DFT results

Crystal; Symmetry; Functional; Formation energy [eV per atom]
W2Mn4Al3C3; C2/c; DFT (r2SCAN); -0.12
Zr₈Fe₂Rh; No. 12; DFT (r2SCAN); -0.10
Ir2AlB2; I4/mmm; DFT (r2SCAN); -0.47
RbHgBrCl₂; No. 63; r2SCAN+rVV10; -1.33
Bi₂NiOsO₈; No. 2; r2SCAN+U; -1.20
La₂CoZnN; No. 123; DFT (r2SCAN); -0.64
Pt₂Sn; No. 62; DFT (r2SCAN); -0.39
Ta₂MnCo₉; No. 123; DFT (r2SCAN); -0.02
Ni₂IrZn₈; No. 65; DFT (r2SCAN); -0.17
BaAu₂ZnGa; No. 119; DFT (r2SCAN); -0.58
Mn₂NiSi; No. 216; DFT (r2SCAN); -0.30
RbPtAtO6; P312; DFT (r2SCAN); -0.68